Simulation summary

Compound; Case; Theory; Remark; Doping-induced shift of the lowest VBM-derived level [eV]; Spectral weight carried by the lowest component of the split valence band maximum [%]; Valence band edge shift due to doping (second split component from the bottom) [eV]; Spectral weight in the next-to-lowest level arising from valence band edge splitting [%]
Mg-doped Si (Fd-3m, 3.12 at.% substitutional Mg, 1.5×10²¹ cm⁻³); periodic dopants in charge state q = 0, undoped lattice parameters from r2SCAN, w/o SOC; TASK on r2SCAN geometries; "not checked against measurements; its carriers are neither clearly free nor bound; the valence band edge is ill-defined"; -0.725; 29; 0.540; 68
Pb-doped 4H-SiC (P6₃mc, 1.56% of Si sites substituted, 7.6×10²⁰ cm⁻³); neutral impurity under periodic boundary conditions, hexagonal-layer site surrounded by 4 C, site-symmetry group 3m, cell held at the undoped r2SCAN lattice, without spin-orbit coupling; r2SCAN meta-GGA; "not checked against measurements; another form is close in energy, and other methods may prefer it"; -0.359; 8; 0.028; 90